Computed values

1. reaction Ru(cod)* → Ru(cyclo[CCH2CH2CHCHCH2CH2CH])* + H* on Ru(0001), cod: 1,5-cyclooctadiene: optB88-vdW//rev-vdW-DF2 (remark: this method puts whole depositions too far uphill) reaction energy (each species adsorbed separately) -0.36 eV
2. decomposition of surface-bound Al(CH3)2Cl to surface-bound Al(CH3)2 and chlorine adatom on Mo(110): optB88-vdW//rev-vdW-DF2 (remark: this method puts whole depositions too far uphill) reaction energy (each species adsorbed separately) -0.41 eV
3. a-SiO2 with a surface OH coverage of 4.1 per nm², reaction [C2H3O2]* + Hf(NMe2)4 → NMe2* + [C2H3O2]Hf(NMe2)3 (Hf(NMe2)4 = tetrakis(dimethylamido)hafnium) at a full inhibitor layer of acetic acid (bound by AcOH + OH* → C2H3O2* + H2O; 3.4 per nm²), less one molecule per cell,, 1.45 nm² supercell: HSE06-D3(BJ)//r2SCAN+rVV10 (remark: not checked against measurements; one patch of a glass that a learned potential made; the slab has a lower form) reaction energy (from the separated reactants to the adsorbed products) -1.50 eV, reaction energy (from the separated reactants to the separated products) -0.59 eV